At the MACE-MPA-0+D3(BJ) (machine-learned potential) level, a neutral vacancy on the Hf sublattice (V_Hf) (site 2 of 3) in Hf3S5Se [P3m1] (36-atom supercell, referenced to the pure elements) shows a formation energy of 8.59 eV.
At the DFT (PBE) level, a neutral Bi vacancy (site 1 of 2) in Bi2RuFeO6 [R3] (30-atom cell, from the pure elements) (remark: not the ground state; doubtful) shows a formation energy of 0.87 eV.
At the r2SCAN meta-GGA level, a neutral vacancy on the B sublattice (V_B) (site 6 of 6) in B2NP [Cm] (24-atom supercell, referenced to the pure elements) (remark: doubtful: it includes the strain energy of another functional's geometry) shows a formation energy of 2.80 eV.
According to DFT (PBE), a neutral vacancy on the Ge sublattice (V_Ge) (site 5 of 5) in SiGe5N8 [Cc] (28-atom supercell, referenced to the pure elements) (remark: doubtful: it includes the strain energy of another functional's geometry) has a formation energy of 8.01 eV.
At the DFT (PBEsol) level, a neutral As-on-Zn antisite (As_Zn) in RbZn4As3 [P4/mmm] (32-atom supercell, referenced to the pure elements) shows a formation energy of 1.64 eV.
At the DFT (PBEsol) level, a neutral native Si interstitial (Si_i) in MgAg2SiS4 [I-4] (32-atom supercell, referenced to the pure elements) shows a formation energy of 2.46 eV.
At the LAK level, a neutral vacancy on the Ti sublattice (V_Ti) in ZrTiO4 [I-4m2] (30-atom supercell, referenced to the pure elements) (remark: doubtful: it includes the strain energy of another functional's geometry) shows a formation energy of 16.61 eV.
At the DFT-LDA level, a neutral vacancy on the Hg sublattice (V_Hg) in hexagonal HgO (oxygen-rich, 24 atoms/cell) (remark: doubtful: it includes the strain energy of another functional's geometry) shows a formation energy of 2.04 eV.
According to RPBE, a neutral Te-on-Se antisite (Te_Se) (site 2 of 2) in Cd3SeTe2 [Pm] (24-atom supercell, referenced to the pure elements) (remark: doubtful: it includes the strain energy of another functional's geometry) has a formation energy of 0.59 eV.
According to PBE+D3(BJ), a neutral Ag-on-Na antisite (Ag_Na) (site 1 of 2) in Na3AgS2 [Ibam] (24-atom supercell, referenced to the pure elements) (remark: doubtful: it includes the strain energy of another functional's geometry) has a formation energy of 1.95 eV.
According to DFT (PBE), a neutral C vacancy (next to 4 Si) in GeSi3C3Sn [P3m1] (32-atom cell, from the pure elements) (remark: doubtful) has a formation energy of -0.90 eV.
At the MACE-MPA-0 (machine-learned potential) level, a neutral vacancy on the N sublattice (V_N) (site 6 of 6) in Ga2AlN3 [Cm] (36-atom supercell, referenced to the pure elements) shows a formation energy of 4.46 eV.
At the MACE-MPA-0 (machine-learned potential) level, a neutral Al-on-Cu antisite in TiCuAl4 [Cmmm] (24-atom cell, from the pure elements) shows a formation energy of 0.64 eV.
According to TPSS, a neutral vacancy on the Mg sublattice (V_Mg) (site 1 of 3) in MgPbO2 [P4mm] (24-atom supercell, referenced to the pure elements) (remark: doubtful: it includes the strain energy of another functional's geometry) has a formation energy of 6.90 eV.
At the r2SCAN meta-GGA level, a neutral vacancy on the Ag sublattice (V_Ag) (site 3 of 4) in Ag3As [P6_3cm] (silver-rich, 24 atoms/cell) (remark: doubtful: it includes the strain energy of another functional's geometry) shows a formation energy of -0.19 eV.
At the RPBE level, a neutral Ga-on-Al antisite in AlGa2As3 [I-4m2] (54-atom cell, from the pure elements) (remark: doubtful: it includes the strain energy of another functional's geometry) shows a formation energy of 0.28 eV.